| Formula | System | Functional | Remark | Hf 4f7/2 core-level shift with respect to the substrate line [eV] | Hf 4f7/2 CLS in the initial-state approximation, relative to the substrate peak [eV] | Final-state (screening) contribution to the Hf 4f7/2 binding energy shift from the substrate line [eV] |
|---|---|---|---|---|---|---|
| hydroxylated monoclinic HfO2(-111), with 2.3 terminal OH and 2.3 bridging OH per nm² | Hf atom (in HfI3; bonded to 3 I, and to 3 O of the surface) of the adsorbed product of the step O-H* + HfI4 → O-HfI3* + HI, coverage 0.76 per nm² | r2SCAN ΔSCF on r2SCAN+rVV10 geometries | its lab check passed, but had no case like this; the product may have lower forms; less sure for a transition metal in a compound | 0.33 | 0.58 | -0.25 |